orthorhombic ordered Ta₀.₂₅Nb₀.₇₅Co₃ (space group Pmm2), -2.4% [010] uniaxial strain | SevenNet-0 (machine-learned potential) | E(ε) − E(0) 2.952 meV per atom | uniaxial stress σ (positive in tension) -3.428 GPa
LaH2F (space group P6/mmm), +1.6% uniaxial strain along [11-20], other dimensions held | WC | E(ε) − E(0) 1.237 meV per atom | uniaxial stress σ (positive in tension) 1.679 GPa
Mn6AlGaC2 (space group Fm-3m), -1.6% uniaxial strain along [111] | CHGNet 0.3.0 (machine-learned potential) | E(ε) − E(0) 0.573 meV per atom | uniaxial stress σ (positive in tension) -0.967 GPa
tetragonal ordered Cd₀.₈Hg₀.₂Se (space group I4̄m2), +1% (100) biaxial strain | LDA | E(ε) − E(0) 1.383 meV per atom | average of the two in-plane principal stresses (tension taken as positive) 0.793 GPa
rhombohedral Co₃RuSi₄ (space group R3), -0.75% (0001) biaxial strain | CHGNet 0.3.0 (machine-learned potential) | E(ε) − E(0) 1.115 meV per atom | average of the two in-plane principal stresses (tension taken as positive) -2.039 GPa
Hf4Ti3N7 (space group C2/m), +1% uniaxial strain along [010] | PET-OMAD-S (machine-learned potential) | E(ε) − E(0) 1.171 meV per atom | uniaxial stress σ (positive in tension) 3.524 GPa
molybdenum diselenide, atomically thin sheet, +1% equibiaxial in-plane strain | PBEsol | E(ε) − E(0) 2.416 meV per atom | mean in-plane 2D stress (positive = tensile) 1.385 N/m
trigonal ZnHgCdS₃ (space group P3m1), -1.2% (0001) biaxial strain | SevenNet-0 (machine-learned potential) | E(ε) − E(0) 2.066 meV per atom | average of the two in-plane principal stresses (tension taken as positive) -1.141 GPa
1T-titanium disulfide (space group P3̄m1), -1% (0001) biaxial strain | r2SCAN+rVV10 | E(ε) − E(0) 2.652 meV per atom | average of the two in-plane principal stresses (tension taken as positive) -1.965 GPa
tetragonal GaInCu₂Se₄ (space group I4̄), (110) plane strained biaxially by +1.5%, remaining dimensions unchanged | PBE | E(ε) − E(0) 4.045 meV per atom | average of the two in-plane principal stresses (tension taken as positive) 1.868 GPa
trigonal ordered HgSe₀.₅Te₀.₅ (space group P3m1), +2.4% [112̄0] uniaxial strain | PET-OMAD-S (machine-learned potential) | E(ε) − E(0) 1.788 meV per atom | uniaxial stress σ (positive in tension) 0.748 GPa
orthorhombic ordered AlP₀.₂₅As₀.₇₅ (space group Amm2), +1.5% (001) biaxial strain | PET-OMat-S+D3(BJ) (machine-learned potential) | E(ε) − E(0) 3.324 meV per atom | average of the two in-plane principal stresses (tension taken as positive) 1.585 GPa
orthorhombic ordered Ge₀.₈₇₅Si₀.₁₂₅ (space group Pmm2), +1.5% (100) biaxial strain | PBEsol | E(ε) − E(0) 5.038 meV per atom | average of the two in-plane principal stresses (tension taken as positive) 2.256 GPa
tetragonal VAg₄O₄ (space group I4̄), -0.5% (100) biaxial strain | PBE | E(ε) − E(0) 0.198 meV per atom | average of the two in-plane principal stresses (tension taken as positive) -0.385 GPa
anti-Ruddlesden-Popper Sr₄P₂O, (001) plane strained biaxially by +4.5%, remaining dimensions unchanged | PBE (remark: doubtful) | E(ε) − E(0) 36.79 meV per atom
monoclinic ordered NbAs₀.₅P₀.₅ (space group Cc), (001) plane strained biaxially by +1.6%, remaining dimensions unchanged | r²SCAN | E(ε) − E(0) 11.39 meV per atom | average of the two in-plane principal stresses (tension taken as positive) 6.792 GPa
tetragonal MgNaAs (space group P4/nmm), -2.25% (001) biaxial strain | PET-OMAD-S (machine-learned potential) | E(ε) − E(0) 5.695 meV per atom | average of the two in-plane principal stresses (tension taken as positive) -1.845 GPa
tetragonal ordered Ge₂.₅Si₀.₅N₄ (space group I4̄), (001) plane strained biaxially by +1%, remaining dimensions unchanged | PET-OMat-S (machine-learned potential) | E(ε) − E(0) 3.010 meV per atom | average of the two in-plane principal stresses (tension taken as positive) 4.162 GPa
PtNbS₄, atomically thin sheet, +2.4% equibiaxial in-plane strain | PBE | E(ε) − E(0) 9.227 meV per atom | mean in-plane 2D stress (positive = tensile) 1.715 N/m
LaYAl2O6 (space group I-42m), -1.5% biaxial strain in the (001) plane | SevenNet-0 (machine-learned potential) | E(ε) − E(0) 4.665 meV per atom | average of the two in-plane principal stresses (tension taken as positive) -4.766 GPa
ilmenite-type lithium niobate (space group R3̄), +1.2% (0001) biaxial strain | PBEsol | E(ε) − E(0) 3.091 meV per atom | average of the two in-plane principal stresses (tension taken as positive) 3.700 GPa
Nb3Sn (space group Pm-3m), +3.6% shear strain between [001] and [110] | PET-MAD-S 1.6 (machine-learned potential) | E(ε) − E(0) 5.205 meV per atom | σ_shear 2.538 GPa
trigonal ZnCd₂Se₃ (space group P3m1), +0.75% (112̄0) biaxial strain | PET-OMAD-S (machine-learned potential) | E(ε) − E(0) 0.768 meV per atom | average of the two in-plane principal stresses (tension taken as positive) 0.619 GPa
orthorhombic NbBiTe₄ (space group Imma), +0.5% (010) biaxial strain | optB88-vdW | E(ε) − E(0) 0.225 meV per atom | average of the two in-plane principal stresses (tension taken as positive) 0.208 GPa
cubic ordered BeSe₀.₇₅S₀.₂₅ (space group P4̄3m), -2% (111) biaxial strain | LDA | E(ε) − E(0) 8.976 meV per atom | average of the two in-plane principal stresses (tension taken as positive) -4.752 GPa
In5AlN6 (space group P3m1), +1.5% biaxial strain in the (0001) plane, other dimensions held | GFN1-xTB (tight binding) | E(ε) − E(0) 4.029 meV per atom | average of the two in-plane principal stresses (tension taken as positive) 2.513 GPa
rhombohedral ordered InP₀.₆As₀.₄ (space group R3m), +1.2% (0001) biaxial strain | PBEsol | E(ε) − E(0) 2.950 meV per atom | average of the two in-plane principal stresses (tension taken as positive) 1.471 GPa
monoclinic Ni₇PdGe₄Si₄ (space group Pm), +1.5% (001) biaxial strain | MACE-MPA-0 (machine-learned potential) | E(ε) − E(0) 2.881 meV per atom | average of the two in-plane principal stresses (tension taken as positive) 2.297 GPa
SnBa₃O₄, atomically thin sheet, uniaxial strain of -1% parallel to the shortest primitive vector | PBEsol | E(ε) − E(0) 0.499 meV per atom | in-plane uniaxial stress (+ tensile, − compressive) -0.250 N/m
orthorhombic SnHfO₄ (space group Cmmm), -2.4% [100] uniaxial strain | PET-OMAD-S (machine-learned potential) | E(ε) − E(0) 7.603 meV per atom | uniaxial stress σ (positive in tension) -8.386 GPa
trigonal ordered Ga₀.₅Al₀.₅N (space group P3m1), -1% [11̄00] uniaxial strain | LAK | E(ε) − E(0) 1.325 meV per atom | uniaxial stress σ (positive in tension) -3.355 GPa
trigonal ordered ZnS₀.₅Se₀.₅ (space group P3m1), -0.75% (0001) biaxial strain | LDA | E(ε) − E(0) 1.226 meV per atom | average of the two in-plane principal stresses (tension taken as positive) -1.183 GPa